First-principles data

| crystal | space group | theory | density ρ [g/cc] | cohesive energy Ec [eV per atom] | electronic density of states at the Fermi level N(EF) [per eV per atom] |
|---|---|---|---|---|---|
| tetragonal VNi2Pt | I4/mmm | r2SCAN meta-GGA | 12.32 | 5.25 | 0.659 |